{"compound": "monoclinic Ba2CdIn2O6", "space_group": "C2/m", "method": "BEEF-vdW", "me* [m₀]": 0.37}
{"compound": "trigonal Al3As2Sb", "space_group": "P3m1", "method": "DFT (PBEsol)", "remark": "doubtful", "me* [m₀]": 0.10}